Crystal & Space group & Case & Method & Remark & Result \\
\hline
Hf₂Ru & I4/mmm & in the unit cell of Nb₂Ru & AM05 & - & electronic DOS in a window of about ±0.2 eV centered on the Fermi energy 0.846 states/eV per atom; ⟨v_F⟩ 3.908 10⁵ m/s \\
La₂Pd₄CuGa₃ & P-4m2 & - & r²SCAN & - & electronic DOS in a window of about ±0.2 eV centered on the Fermi energy 0.632 states/eV per atom \\
Rh₂MnSe₆ & C2/m & - & AM05 & - & electronic DOS in a window of about ±0.2 eV centered on the Fermi energy 0.441 states/eV per atom; spin polarization near the Fermi level -37.85 %; largest on-site spin moment 1.880 μB \\
Be2Hf & P6/mmm & +2.25% uniaxial strain along [11-20], other dimensions held & MS0 & - & electronic DOS in a window of about ±0.2 eV centered on the Fermi energy 0.524 states/eV per atom; ⟨v_F⟩ 4.951 10⁵ m/s; elastic strain energy 5.248 meV/atom; longitudinal stress in uniaxial tension (+) or compression (−) 5.791 GPa \\
Ta₃Zr₂Fe₂ & C2/m & biaxially strained by -2.4% in the (001) plane & vdW-DF2 & - & electronic DOS in a window of about ±0.2 eV centered on the Fermi energy 0.810 states/eV per atom \\
Ti3VN4 & Cmmm & - & LDA & - & electronic DOS in a window of about ±0.2 eV centered on the Fermi energy 0.492 states/eV per atom \\
Hf₃Al & Pm-3n & - & AM05 & - & electronic DOS in a window of about ±0.2 eV centered on the Fermi energy 0.960 states/eV per atom; modulus of rigidity (Hill average) 60.95 GPa; Hill-averaged Young's modulus 155.8 GPa; stiffness matrix element C11 229.9 GPa; stiffness matrix element C12 60.75 GPa; stiffness matrix element C44 48.83 GPa \\
MnPt4Co5 & P4/m & - & WC & - & electronic DOS in a window of about ±0.2 eV centered on the Fermi energy 1.324 states/eV per atom; spin polarization near the Fermi level -49.55 %; largest on-site spin moment 3.042 μB \\
Ti₄Mo₃ & Cm & at 10 GPa & HSE06 & - & electronic DOS in a window of about ±0.2 eV centered on the Fermi energy 0.725 states/eV per atom \\
Pd6Si & P4/mmm & - & r²SCAN & - & electronic DOS in a window of about ±0.2 eV centered on the Fermi energy 0.487 states/eV per atom \\
NbMoAlC & P-3m1 & - & HSEsol & - & electronic DOS in a window of about ±0.2 eV centered on the Fermi energy 0.317 states/eV per atom \\
Mo & Im-3m & under uniaxial strain of -1.2% in the [001] direction & r2SCAN+rVV10 & - & electronic DOS in a window of about ±0.2 eV centered on the Fermi energy 0.567 states/eV per atom; ⟨v_F⟩ 8.461 10⁵ m/s; elastic strain energy 3.247 meV/atom; longitudinal stress in uniaxial tension (+) or compression (−) -5.482 GPa \\
YCo2B2 & I4/mmm & - & PBEsol & - & electronic DOS in a window of about ±0.2 eV centered on the Fermi energy 0.330 states/eV per atom \\
FeSnSi2 & Cmcm & - & vdW-DF-cx & - & electronic DOS in a window of about ±0.2 eV centered on the Fermi energy 0.442 states/eV per atom \\
CdIn₇ & Fm-3m & - & HSE06 & doubtful & electronic DOS in a window of about ±0.2 eV centered on the Fermi energy 0.445 states/eV per atom \\
CuNi₅Al₂ & I4/mmm & - & HSEsol & - & electronic DOS in a window of about ±0.2 eV centered on the Fermi energy 0.445 states/eV per atom \\